[harmonic transition-state theory on rev-vdW-DF2] elementary step cyclo[CH2CH2CH2CHCH]* → cyclo[CH2CH2CHCHCH]* + H* on the Pt(111) surface (remark: this method missed its lab check on barriers): log10 of the rate constant of the forward reaction in s⁻¹ at 200 °C = 6.6, log10 of the rate constant of the forward reaction in s⁻¹ at 300 °C = 7.8, log10 of the rate constant of the forward reaction in s⁻¹ at 400 °C = 8.6, log10 k_b (s⁻¹ per site, unit coverages) at 300 °C = 5.0, common logarithm of the reaction probability per molecule striking the surface from the gas at 300 °C = 0.0